1. Si(100)-p(2×2) (clean, buckled dimers), surface Si atom (bonded to 2 Si, and to O of the adsorbate; 0.5 Å below the adsorbate-free surface's top heavy atom) beside reacted N2O (split into N2 (with no bond to the surface) and O (on Si)), adsorbate coverage of 0.85 per nm²: r2SCAN ΔSCF on r2SCAN+rVV10 geometries (remark: other products may be lower) Si 2p3/2 XPS shift due to initial-state effects, measured from the substrate's own peak 1.05 eV